Crystal	Space group	Case	Functional	Remark	Result
diamond cubic Si	Fd-3m	interstitial Co, charge +1, spin 1, about Td symmetry, nucleus: Si with 4 Si at 2.35 to 2.36 Å, 4.52 Å from the atom with the most spin, mean of 12 alike	r2SCAN on HSE06 geometries	-	∫(ρ↑ − ρ↓) dV over the atom's Voronoi cell 0.009 electrons
HfO2/SiO2 on Si0.75Ge0.25(001) strained to Si	-	O atom (bonded to 1 Si at 1.61 Å and 2 Hf at 2.11 to 2.26 Å; 0.4 Å into the amorphous SiO2 from the SiO2/HfO2 interface nearest the channel's lower face) in a stack	r2SCAN ΔSCF on HSE06 geometries	atoms' shifts narrowly missed their lab check; one small model of the interface; the alloy is an ordered stand-in	O 1s core-level shift relative to the mean binding energy inside the amorphous SiO2 on the channel's top face -0.38 eV
moly disilicide (MoSi2)	I4/mmm	free-standing [100] NW (diameter 1.65 nm), 51-atom Mo17Si34 repeat unit	r²SCAN	magnetic here, unlike the bulk, perhaps spuriously; functionals differ widely on its moments; its moments gain little, and may vanish with more k-points; another spin state competes	N(EF) 0.316 states/(eV atom)
polar orthorhombic Pca2₁ Hf0.5Zr0.5O2 with an O vacancy at the 180° domain wall on (110)	-	with the tetragonal pattern reversed and the polar layers in register, cations ordered in planes that alternate along c, charge 0, defect at (0.25, 0.75, 0.25) of the non-polar parent's cell, 3-fold O site, one defect per 74 Å² of wall, wall moving with oxygen crossing the cation plane	PBEsol on r2SCAN+rVV10 geometries	not checked against measurements; depends on the cell's width	activation energy for the domain wall to step through the defect (easier direction) 0.226 eV; activation energy of the single wall step that crosses the defect, taken in the harder direction 0.454 eV; overall migration barrier of the domain wall past the defect in the easier direction 0.543 eV; maximum cumulative energy rise as the domain wall passes the defect, harder direction 0.544 eV; intrinsic domain-wall motion barrier (no defect) for the same wall area 0.256 eV
dissociative electron attachment to gas-phase SF2 yielding F⁻ and SF	-	-	B2GP-PLYP-D3(BJ)//ωB97X-D3(BJ)	not checked against measurements	0 K thermochemical threshold energy 0.35 eV
O_i defect in amorphous In-Ga-Zn oxide, cation ratio In:Ga:Zn = 3:1:1	-	at a site where it rests at charge 0 as a peroxide ion, with O bonded to Zn at 2.01 Å, Zn at 2.01 Å, Zn at 2.09 Å, and O bonded to Zn at 1.95 Å, In at 2.42 Å, Zn at 2.46 Å, Fermi level at the conduction band minimum, against ½O2	r²SCAN	a learned potential made the glass; not checked against measurements, and a related check on crystals missed; a single hole may be bound too weakly; one site in one model	E_f (q = -1) 0.32 eV
amorphous Si3N4 surface with 4.3 F atoms and 4.3 NH groups per nm²	-	MoCl5 adsorbed, 1.16 nm² surface unit cell, gas-phase pressure of 10 Pa	transition-state theory on optB88-vdW//r2SCAN+rVV10	not checked against measurements; one patch of a glass that a learned potential made; the slab has a lower form	log10 of the equilibrium site occupancy (fraction of sites) by the intact molecule at 250 °C, neglecting reactions -4.7
zirconium monosilicide (ZrSi)	Cmcm	-	r2SCAN + defect scattering theory	not checked against measurements; this defect holds the excess only above a site fraction of about 2e-10 at 400 °C	ρ0 per at.% of excess Si, dilute limit, excess accommodated by off-center Si_Zr antisites 35.9 micro-ohm cm
amorphous In-Ga-Zn-O (In:Ga:Zn = 1:3:6)	-	Zn atom (neighbours O at 1.90, 1.92, 1.99 and 2.08 Å; nearest metal Ga at 2.72 Å; 4.28 Å from the defect) at an O vacancy (charge +1; the missing O was bonded to 2 Ga and 2 Zn; nearest metals Ga at 1.8 Å, Zn at 1.9 Å, Ga at 2.4 Å, Zn at 2.4 Å and Ga at 3.5 Å)	HSE06 on r2SCAN geometries	a learned potential made the glass; this form is never the stable one in HSE06	spin-up minus spin-down s-electron count in the atomic PAW sphere 0.001 electrons; np↑ − np↓ within the atomic PAW sphere 0.002 electrons; d-orbital spin population in the atom's PAW sphere 0.001 electrons
the reaction SiH2CH3* → CH3* + SiH2* on Si-terminated IrSi(011) (axes b < a < c)	-	-	rev-vdW-DF2	-	carbon-silicon distance in the activated complex (bond being broken) 2.24 Å; magnitude of the imaginary vibrational wavenumber at the saddle point, slab kept rigid 215 cm⁻¹; Bader charge on the adsorbate in the transition state (net) 0.35 e; zero-point energy contribution to the forward activation barrier -0.05 eV
proton bound to oxygen at the 180-degree domain wall on (010) in polar orthorhombic (Pca21) Hf0.5Zr0.5O2	-	with the tetragonal pattern reversed and the polar layers in register, which is locally Pbca, cations ordered in planes that alternate along c, charge +1, defect at (0.25, 0.75, 0.25) of the non-polar parent's cell, 3-fold O site, one defect per 53 Å² of wall	r2SCAN on r2SCAN+rVV10 geometries	not checked against measurements; uncorrected for its images' field, which can attract the wall	defect–wall interaction energy, with attraction counted as positive 0.019 eV; magnitude of ΔE between the domains on either side of the wall 0.001 eV
rupture of the Si–N linkage upon HF2⁻ attack on Si(NHSiH3)2(OH)–NHSiH3 (a molecular model of silicon nitride) in aqueous media	-	associative pathway, 3 additional explicit waters, etchant concentration 1 mol/L	ωB97M-V/SMD//B3LYP-D4	this method missed its lab check	electronic energy ΔE of the prereaction complex referenced to the free reactants -44.3 kJ mol⁻¹; electronic energy of the Si–F bond-forming first transition state with respect to the separated reactants -19.6 kJ mol⁻¹; electronic energy of formation of the first intermediate (adduct) from the isolated reactants -44.1 kJ mol⁻¹; electronic energy of TS2 (2 H transfers) relative to the separated reactants -18.1 kJ mol⁻¹; electronic energy of the second reaction intermediate (adduct) measured from the reactants at infinite separation -79.8 kJ mol⁻¹; electronic energy ΔE of the third TS (rupture of the Si–N bond) measured from the isolated reactants -64.6 kJ mol⁻¹